Simulation summary

Formula  Case  Functional  Remark  Solute segregation energy (zero at the corresponding site 4.5 Å deep, negative where this site is more stable) [eV]
iridium incorporated at one Si lattice site 2.7 Å beneath the IrSi(011) surface (Si-terminated)  b < a < c setting  BEEF-vdW on rescaled rev-vdW-DF2 geometries  the same calculation in rev-vdW-DF2 missed its lab check on pure metals; a whole plane shifted sideways, so it may depend on the slab's size; reference state: a whole plane shifted sideways, so it may depend on the slab's size  0.30